* NaAuSe (Cmme), no spin: r2SCAN+rVV10 volume 25.5 Å³/atom
* orthorhombic HfOsGe (Pnma): DFT (r2SCAN) magnetic moment 0.00 μB/atom
* Sr2Ru3O9(OH) (Cm): DFT (r2SCAN) largest atomic moment 1.32 μB, magnetisation 0.18 T, lead of parallel spins over the best other order -110 meV per magnetic atom
* orthorhombic thiocyanogen (C2N2S2) (Fdd2): r2SCAN+D4 density 1.56 g/cm³, energy above competing phases 568 meV/atom